[r2SCAN+D4] triclinic Cd3ZnMg2O6 (P1, no. 1) (remark: doubtful): average high-frequency dielectric constant = 4.316, static refractive index n(0) averaged over directions = 2.078
[LDA] orthorhombic Hf3SiO8 (Immm, no. 71): average high-frequency dielectric constant = 4.660, static refractive index n(0) averaged over directions = 2.159
[r²SCAN] monoclinic ZnCdMg2SeS3 (Cm, no. 8): average high-frequency dielectric constant = 4.717, static refractive index n(0) averaged over directions = 2.172
[AK13] monoclinic HfMgF6 (C2/m, no. 12), using the MgTiF6 cell parameters: average high-frequency dielectric constant = 1.935, static refractive index n(0) averaged over directions = 1.391
[GGA-PBEsol] monoclinic Cd3PClI2 (Pm, no. 6) (remark: doubtful): average high-frequency dielectric constant = 5.335, static refractive index n(0) averaged over directions = 2.310
[r²SCAN] orthorhombic NbTaAu2Ag4Se4S4 (Pmm2, no. 25): average high-frequency dielectric constant = 5.477, static refractive index n(0) averaged over directions = 2.340
[GGA-PBEsol] Cd2Zn4SeS5 (P1): average high-frequency dielectric constant = 6.439, static refractive index n(0) averaged over directions = 2.538
[GGA-PBEsol] tetragonal barium indium oxide (Ba2In2O5) (I-42m, no. 121): average high-frequency dielectric constant = 4.625, static refractive index n(0) averaged over directions = 2.151, signed birefringence (nε − nω) = -0.025